Compound, System, Functional, Remark, Quadrupole coupling C_Q of ¹⁷O [MHz]
amorphous ternary oxide containing indium and gallium in a mole ratio of 2 to 1, "O atom (bonded to 3 In; 3.21 Å from the defect) at interstitial H (charge +1; as a hydroxyl; nearest metals In at 2.5 Å, In at 2.6 Å, Ga at 2.6 Å, In at 3.0 Å and In at 3.3 Å)", HSE06 on r2SCAN geometries, such values missed their lab check; a learned potential made the glass, 5.64